Calculations on a gas-phase ligand-exchange intermediate (reactants IrHF₅ + BH₃, products IrH₂F₄ + BH₂F) (quartet, whose only reacting bonds are the old B-H and the new B-F) with ωB97X-D3(BJ) yield an entropy at 298 K and 1 bar relative to the separated reactants of -110.9 J/(mol K), a total Hirshfeld charge on the first reactant's atoms of -0.22 e and a net spin population on the first reactant's atoms of 2.09.

With r2SCAN+rVV10, we obtain for the reaction O-Co(acac)2* + H2O → O-Co(OH)(acac)* + Hacac (co-reactant's ligand exchange; following O-H* + Co(acac)3 → O-Co(acac)2* + Hacac; the grafted Co is bonded to one O and one OH of the surface) on hydroxylated α-cristobalite SiO₂(101) with 4.9 single silanols per nm² (cell cross-section 1.63 nm² parallel to the surface) a Co-O distance at the transition state (a bond that the reaction forms) of 1.91 Å, a H-O distance at the transition state (a bond that the reaction forms, shorter of two) of 0.98 Å, a H-O distance at the transition state (a bond that the reaction forms, longer of two) of 1.04 Å, a O-H distance at the transition state (a bond that the reaction breaks, shorter of two) of 1.47 Å, a O-H distance at the transition state (a bond that the reaction breaks, longer of two) of 2.05 Å and a Co-O distance at the transition state (a bond that the reaction breaks, shorter of two) of 1.89 Å.

With r2SCAN+rVV10, we obtain for (0001)-oriented wurtzite Al₀.₆₇Sc₀.₃₃N between short-circuited titanium-terminated TiN(111) electrodes (8 cation planes thick, ordered alloy with zigzag chains of the rarer cation, rock-salt TiN strained to fit the film, abrupt single-domain model, with Mo in place of the metal of the electrode's first plane at its top interface, polarized toward the top interface, planes counted from the interface that the polarization points away from) (remark: not checked against measurements; the electrode is strained by up to 5.6%) a density of states at the Fermi level in cation plane 7 of 0.012 per eV per cation and a density of states at the Fermi level in cation plane 8 of 0.047 per eV per cation.

With r2SCAN meta-GGA, we obtain for Si on Hf's site next to Ta on Hf's site in HfZrO4 (space group Pc) (polar orthorhombic phase, Hf and Zr in alternate (001) planes, charge +1) (remark: such values missed their lab check, which had only other elements) an initial-state Zr 3d binding-energy shift from the perfect crystal (one atom 4.4 Å from the defect's centre) of 0.12 eV and an initial-state Zr 3d binding-energy shift from the perfect crystal (one atom 4.5 Å from the defect's centre) of 0.51 eV.

Calculations on Zr in solid solution in diniobium nitride (space group P3̄1m) (chemical-potential range limited by precipitation of the pure elements or by vacancies forming spontaneously, without other compounds as competing phases) with RPBE on r2SCAN geometries (remark: the same calculation in r2SCAN missed its lab check) yield an equilibrium activation energy of diffusion by Nb vacancies, from its most stable site (Nb-rich) of 5.63 eV and an equilibrium activation energy of diffusion by Nb vacancies, from its most stable site (N-rich) of 4.41 eV.

Calculations on the (Ga_Ti–V_O) defect complex in rutile (titanium dioxide) (charge 0, spin 1/2, about C1 symmetry, nucleus: O with 3 Ti at 1.86 to 2.01 Å, 2.01 Å from the atom with the most spin) with r2SCAN on HSE06 geometries (remark: the defect's images may have set the spin's place) yield a net spin on the atom (in its Voronoi cell) of 0.011 electrons.

Calculations on Coᵢ in silicon carbodiimide nitride (space group Aea2) with r2SCAN with HSE06 band edges (remark: a lower state may be missing; less sure for a partly filled d or f shell; an unsure finite-size correction; the carriers may be the host's own; a charge may not be stable; the host's gap may be too narrow) yield a transition level above valence band (-2/-3) of 5.22 eV and a transition level below conduction band (-2/-3) of 0.56 eV.

Calculations on Ru at the Σ9 (114)[1-10] symmetric tilt grain boundary in fcc Cu (one solute atom per 1.08 nm²) with DFT (PBEsol) (remark: only its sign in r2SCAN was checked against measurements) yield a Rice-Wang change in the work of separation per solute atom (negative if embrittling) (solute at its most stable site on either fracture surface) of 0.44 eV.

Calculations on the reaction H2 → H* + H* (dissociative adsorption) on bare RuO2(110) (1.18 nm² cell) with transition-state theory on r2SCAN+rVV10 (remark: this method missed its lab check on barriers; r2SCAN+rVV10's magnetism here may be an artefact) yield a log10 of the rate of crossing the barrier in s⁻¹ (from the gas at 1 Torr, per free site, 100 °C) of 4.4, a log10 of the rate of crossing the barrier in s⁻¹ (from the gas at 1 Torr, per free site, 200 °C) of 4.2, a log10 of the rate of crossing the barrier in s⁻¹ (from the gas at 1 Torr, per free site, 300 °C) of 4.0, a log10 of the rate of crossing the barrier in s⁻¹ (from the gas at 1 Torr, per free site, 400 °C) of 3.9, a log10 of the rate constant of crossing the barrier in s⁻¹ (from the adsorbed state, 100 °C) of 8.1 and a log10 of the rate constant of crossing the barrier in s⁻¹ (from the adsorbed state, 200 °C) of 9.0.

With r2SCAN+rVV10, we obtain for the etch step (*Si)SiBr3 + Br(g) → *Si• + SiBr4(g) (Br• breaking the last Si-Si back bond; once the site has reacted with 2 HBr) on H-terminated Si(100)-(2×1), one H per dimer atom (simulation cell with a 1.18 nm² cross-section parallel to the surface) (remark: this method missed its lab check on barriers; a barrierless path may exist; semilocal DFT tends to lower or remove radicals' barriers; the path was followed in a higher electronic state) an activation barrier (from the adsorbed state) of 0.66 eV and a reverse barrier (from the adsorbed products) of 2.27 eV.

With r2SCAN meta-GGA, we obtain for an O atom (bonded to 1 In and 3 Zn; 3.23 Å from the defect) at an O vacancy with one H 4.6 Å away (charge -1; as H on metal; the missing O was bonded to 3 In and 1 Zn; the metals nearest to the vacant site are In at 1.7 Å, In at 2.3 Å, In at 2.5 Å, In at 2.5 Å and Zn at 3.5 Å) in amorphous indium zinc oxide with an atomic In:Zn ratio of 1:1 (remark: such values missed their lab check; a learned potential made the glass; it may ionize in a larger cell; metals trap two of the electrons, and in HSE06 such forms are almost never as stable as charge +1) a quadrupole coupling C_Q of ¹⁷O of 3.16 MHz and a field-gradient asymmetry η of 0.50.

With DD-PBE0 on HSE06 geometries, we obtain for Sc_Si in 3C-silicon carbide (space group F4̄3m) (3C polytype, charge 0, spin 1/2, about C3v symmetry, nucleus: Si with 4 C at 1.87 to 1.88 Å, 1.87 Å from the atom with the most spin, mean of 3 alike) (remark: the isotropic part lacks core polarization) an isotropic ²⁹Si hyperfine coupling a of 23.4 MHz and an axial ²⁹Si hyperfine coupling b (A∥ = a + 2b) of 0.82 MHz.

Calculations on a Ga atom (bonded to 4 O; 3.84 Å from the defect) at interstitial H (charge +1; as a hydroxyl; nearest metals Ga at 2.3 Å, Ga at 2.3 Å, Zn at 2.4 Å, Ga at 2.7 Å and Zn at 3.0 Å) in amorphous gallium zinc oxide with an atomic Ga:Zn ratio of 1:1 with r2SCAN meta-GGA (remark: such values missed their lab check; a learned potential made the glass; includes a lasting rearrangement of the glass) yield a quadrupole coupling C_Q of ⁷¹Ga of 12.2 MHz and a field-gradient asymmetry η of 0.60.

Calculations on an unsaturated bond on a Ge atom bonded to three other Ge atoms, close to the interface of HfO₂ on Ge(001) (0.7 Å into the Ge from interface 2, the lower (001) face of Ge against HfO2, total charge 0, reaction: Ge-H + H′2 → Ge-H′ + HH′) with r2SCAN meta-GGA (remark: one path at one site in one model; an end point may not be fully relaxed; the path dips below its start; not checked against measurements) yield a reaction energy (final less initial state) of 0.00 eV.

With HSE06 hybrid DFT, we obtain for the (C_Ge–S_Ge) defect complex in alpha-germanium (at the measured lattice, charge +1, spin 1/2, about C3v symmetry, nucleus: Ge with 4 Ge at 2.44 to 2.45 Å, 6.37 Å from the atom with the most spin, mean of 3 alike) (remark: the isotropic part lacks core polarization) a principal ⁷³Ge hyperfine value (smallest in size) of -1.28 MHz, a principal ⁷³Ge hyperfine value (middle in size) of -1.29 MHz and a principal ⁷³Ge hyperfine value (largest in size) of -2.33 MHz.

Calculations on the attack of aqueous F⁻, accompanied by NH₄⁺, on SiO₂ (modeled by the Si(OSiH₃)(OH)₂-OH cluster) with rupture of the Si–O bond (1 M pre-complexed etchant, +3 explicit H2O, associative route) with r2SCAN-D4/SMD//B3LYP-D4 (remark: this method missed its lab check) yield a Gibbs energy barrier at 25 °C (largest rise from the reactants or any minimum reached first) of 49.6 kJ/mol and a log10 of the Eyring rate per bond in s⁻¹ (25 °C, 1 mol/L of preassociated etchant) of 4.1.

With r2SCAN+rVV10, we obtain for the reaction B-N + H2S → B-SH + H-N of one molecule with one B-N bond in sp²-bonded a-BN (attack on B bonded to 3 N, cleaving one typical 1.42 Å bond to N that links 3 B, at 102° and 115° to that bond) (remark: not checked against measurements; the glass is a bond-switching model) an energy of the molecule beside the bond before it reacts (relative to the free gas and the empty glass) of 0.03 eV.

With r2SCAN+rVV10//rev-vdW-DF2, we obtain for Si3H8 adsorbed on Si-terminated Mo3Si(110) precovered with 7.4 Br per nm² (1.35 nm² cell) (remark: the same calculation in rev-vdW-DF2 missed its lab check on clean surfaces; it may split as it lands; it binds differently on the clean surface) a change in adsorption energy from the clean surface (positive if weaker) of 1.86 eV.

With PBEsol on r2SCAN+rVV10 geometries, we obtain for rutile TiO2 with 1 Be for Ti and 1 W for Ti in 16 formula units (lowest arrangement found, stress-free, space group P1, the ideal rutile cell's axes a ≤ b) (remark: not checked against measurements; the rutile cell is partly reconstructed; the rutile cell can't hold a distortion that may lower it) a mean Born effective charge of Be along a of 2.26 e, a mean Born effective charge of Be along b of 1.88 e, a mean Born effective charge of Be along c of 2.71 e, a mean Born effective charge of O along a of -2.91 e, a mean Born effective charge of O along b of -2.97 e and a mean Born effective charge of O along c of -3.42 e.

Calculations on the bimolecular gas-phase abstraction step GeH₃ + HfI₄ → GeH₃I + HfI₃ with transition-state theory with Eckart tunneling on r2SCAN-D4//ωB97X-D3(BJ) (remark: not checked against measurements; part of the path wasn't followed, so the barrier may be higher; strong spin-orbit coupling is left out) yield a log10 of the rate constant in cm³ molecule⁻¹ s⁻¹ (100 °C, high-pressure limit) of -22.0, a log10 of the rate constant in cm³ molecule⁻¹ s⁻¹ (200 °C, high-pressure limit) of -20.3, a log10 of the rate constant in cm³ molecule⁻¹ s⁻¹ (300 °C, high-pressure limit) of -19.1 and a log10 of the rate constant in cm³ molecule⁻¹ s⁻¹ (400 °C, high-pressure limit) of -18.2.

With r2SCAN+rVV10, we obtain for the band of the twist of NH2 bonded to Hf and Si (mixed with the wag of NH2 bonded to Hf and Si; the higher in wavenumber of 2 such; one mode per cell) at the reacting site before the step N-HfCl(NH2)2* + NH3 → N-Hf(NH2)3* + HCl (earlier: HfCl4 binds at N-H and loses Cl as HCl, then NH3 replaces the grafted group's Cl with NH2, releasing HCl (twice)) on β-Si₃N₄(0001) functionalized with NH₂ at 6.0/nm² and NH at 6.0/nm² (cell covering 1.5 square nanometres) a share of the named motion in the band of 46 %.

Calculations on gaseous Cu(Me-amd)2⁺ (triplet, cation of: bis(N,N'-dimethylacetamidinato)copper) with ωB97X-D3(BJ) (remark: a ground state's spin is unsure) yield a shortest Cu-N distance (center to ligand) of 1.956 Å, a longest Cu-N distance (center to ligand) of 2.072 Å, a smallest N-Cu-N angle of 63 degrees and a largest N-Cu-N angle of 177 degrees.

With transition-state theory on PBEsol with r2SCAN+rVV10's prefactor, we obtain for the Ga adatom on single-layer 1T-HfS₂ (remark: the same calculation in r2SCAN+rVV10 missed its lab check on barriers) a rate per path of hopping in the easiest direction (25 °C) of 2.2e+09 s⁻¹, a rate per path of hopping in the easiest direction (100 °C) of 8.3e+09 s⁻¹ and a rate per path of hopping in the easiest direction (250 °C) of 3.8e+10 s⁻¹.

With binary-encounter-Bethe (BEB) theory on G0W0 levels//ωB97X-D3(BJ), we obtain for gaseous Al(O2CH) (name: (formato)aluminium) (remark: not checked against measurements) an electron energy at the peak of the ionization cross section of 76 eV.

Calculations on the Si-N cleavage reaction in silicon nitride wet etching by aqueous H₂F₃⁻ (model cluster Si(NH₂)F₂-N(SiH₃)₂) (3 additional explicit water molecules, 1 M etchant, associative mechanism) with ωB97M-V/SMD//B3LYP-D4 (remark: this method missed its lab check) yield a Gibbs energy of the fourth transition state relative to the separated reactants (2 H transfers, 25 °C) of -55.4 kJ/mol, a Gibbs energy of the fourth intermediate relative to the separated reactants (adduct, 25 °C) of -96.5 kJ/mol, a Gibbs energy of the fifth transition state relative to the separated reactants (Si-N breaks, 25 °C) of -66.5 kJ/mol and a Gibbs energy of the product complex relative to the separated reactants (25 °C) of -144.4 kJ/mol.

Calculations on Sn on Ga's site near the interface of amorphous HfO2 on amorphous InGa3Zn2O8 (0.4 Å into the amorphous InGa3Zn2O8 from interface 2, at a site bonded to 4 O) with HSE06 hybrid DFT (remark: one site in one model; one charge is only metastable; the glass itself may hold the carrier; not converged with the cell's size; this method missed its lab check) yield a vertical level above valence band of amorphous InGa3Zn2O8 (charge -1 to 0) of 1.65 eV, a relaxation energy after the vertical transition (charge -1 to 0) of 1.25 eV and a mass-weighted displacement ΔQ between the charge states (0/-1) of 3.9 amu^½ Å.

Calculations on N_ad on the Si-terminated NbSi₂(101̄2) slab already carrying 3.9 Cl adatoms per nm² (1.53 nm² of surface per periodic cell) with RPBE//rev-vdW-DF2 (remark: the same calculation in rev-vdW-DF2 missed its lab check on clean surfaces; the surface itself rearranges) yield a change in adsorption energy from the clean surface (positive if weaker) of -0.16 eV.

With HSE06 on r2SCAN geometries, we obtain for an O atom (neighbours Zn at 1.88 Å (which has 4 O), Zn at 1.91 Å (4 O), Zn at 1.93 Å (4 O); 2.98 Å from the defect) at an O vacancy (charge 0; the missing O was bonded to 2 In, 1 Ga and 1 Zn; nearest metals In at 2.3 Å, In at 2.4 Å, Zn at 2.5 Å, Ga at 3.0 Å and Zn at 3.2 Å) in amorphous In-Ga-Zn oxide (In:Ga:Zn = 2:1:3) (remark: such values missed their lab check; a learned potential made the glass) a quadrupole coupling C_Q of ¹⁷O of 5.84 MHz and a field-gradient asymmetry η of 0.24.

With r2SCAN+rVV10, we obtain for AlN in the flat-layer P6_3/mmc-type hexagonal structure (planarity imposed), with Ca on 25% and Ge on 25% of cation sites (zero pressure, one Al₂₄Ca₁₂Ge₁₂N₄₈ SQS) (remark: not checked against measurements) an energy relative to the wurtzite phase of 297.2 meV per formula unit.

With r2SCAN+rVV10, we obtain for the reaction AlMe* → Al* + Me* (further dissociation; following AlMe3 → AlMe2* + Me* and then AlMe2* → AlMe* + Me*; the grafted Al is bonded to three Co of the surface) on bare Co(0001) (0.84 nm² cell) a zero-point correction to the activation barrier of -0.05 eV and a zero-point correction to the reaction energy of -0.04 eV.

Calculations on CH3OH adsorbed on Ir(111) precovered with 2.5 Me-amd per nm² (1.61 nm² cell, Me-amd: N,N'-dimethylacetamidinate) with optB88-vdW//rev-vdW-DF2 (remark: the same calculation in rev-vdW-DF2 missed its lab check on clean surfaces) yield an adsorption energy (negative if bound) of -0.80 eV.

Calculations on MgCp2 adsorbed on bare monoclinic HfO2(001) (molecularly adsorbed at 0.95 per nm²) with r2SCAN+rVV10 (remark: partly dissociated, with a bond stretched by over 18%; the surface is metastable, as it has a lower form; a bond of the surface opens) yield a net Bader charge on the adsorbate of 0.29 e and a vacuum level shift on adsorption of -0.21 eV.